According to r2SCAN+rVV10, a freestanding HfO2 membrane with (110) faces and 6 cation layers, derived from the tetragonal P42/nmc polymorph (indexed on a 3.6 × 3.6 × 5.2 Å cell, in-plane lattice relaxed, with areas as cut, bare, held to its symmetry) (remark: this method missed its lab check; keeps its phase only while its symmetry is held) has a percent change in the distance between cation planes 1 and 2 with respect to the bulk (counting inward from each surface and averaging the two) of 3.3 %, a percent change in the distance between cation planes 2 and 3 with respect to the bulk (counting inward from each surface and averaging the two) of 1.8 % and a percent change in the distance between cation planes 3 and 4 with respect to the bulk (counting inward from each surface and averaging the two) of 1.2 %.